According to DFT-r2SCAN, a Ga atom (bonded to 4 O; 2.87 Å from the defect) at interstitial H (charge -1; as H on metal; nearest metals In at 1.8 Å, Ga at 2.7 Å, Zn at 2.9 Å, Ga at 2.9 Å and In at 2.9 Å) in amorphous InGaZnO4 (cooled at 3 K/ps) (remark: such values missed their lab check; a learned potential made the glass; usually not the lowest form at this charge; includes a lasting rearrangement of the glass) has a gallium-71 quadrupolar coupling C_Q of 10.9 MHz and an electric-field-gradient (EFG) asymmetry η of 0.59.